When gold substituting for zinc in B4 ZnO (charge +2, spin 1/2, about Cs symmetry, nucleus: Zn with 4 O at 1.94 to 2.01 Å, 2.01 Å from the atom with the most spin, mean of 2 alike) is calculated with DD-PBE0 on HSE06 geometries (remark: the isotropic part lacks core polarization), the ⁶⁷Zn isotropic hyperfine interaction A_iso is -16.0 MHz and the axial component (A∥ − A_iso)/2 of the ⁶⁷Zn hyperfine tensor is -1.88 MHz.